HSE gives monoclinic CsCOF3 in P21/c, monoclinic (remark: doubtful: two programs disagree under PBEsol) a unit-cell parameter a of 6.051 Å, a b lattice parameter of 7.912 Å and a c of 9.610 Å.